DFT results

When Cd₂HgSSe₂ (space group P3m1, trigonal) is calculated with HSE03, the volume per atom is 28.0 Å3/atom. When ScIn₂GaN₄ (scandium indium gallium nitride) (space group C2/m, monoclinic) ((010) biaxial strain, ε = +3%) is calculated with PET-MAD-S 1.6 (machine-learned potential), the volume per atom is 12.0 Å3/atom. We ran PBEsol+D3 on Sr2SiO4 (space group I4/mmm) and found that its volume per atom is 11.7 Å3/atom. When BaPdGe₃ (barium palladium germanide) (space group I4mm, tetragonal) is calculated with MS0, the volume per atom is 21.4 Å3/atom. We ran PBEsol on HgCd5S2Te4 (space group P3m1) and found that its volume per atom is 30.9 Å3/atom. We ran PBEsol on intermetallic V₃Cu (space group Cmmm, orthorhombic) and found that its volume per atom is 12.5 Å3/atom. When LaPtGe₃ (lanthanum platinum germanide) (space group I4mm, tetragonal) is calculated with r²SCAN, the volume per atom is 20.3 Å3/atom. When GeSbSe₃ (space group R3̄, rhombohedral) is calculated with HSE06+D3(BJ), the volume per atom is 25.2 Å3/atom. We ran PET-OMAD-S (machine-learned potential) on Ag2CuSiTe4 (space group I-42m) and found that its volume per atom is 28.0 Å3/atom. We ran MACE-MPA-0 (machine-learned potential) on InBiO4 (space group Cmcm) and found that its volume per atom is 16.2 Å3/atom. We ran r²SCAN on GaAl₂As₂Sb (space group I4̄m2, tetragonal) (+2.25% [100] uniaxial strain) and found that its volume per atom is 25.3 Å3/atom. When intermetallic Au₃Ag₂ (space group Immm, orthorhombic) is calculated with PBEsol, the volume per atom is 16.8 Å3/atom.